{"formula": "WCo4Pd4", "sg": "Cm", "xc": "PBEsol", "mean distance d_avg of the 12 nearest atoms from the Pd site [angstrom]": 2.651}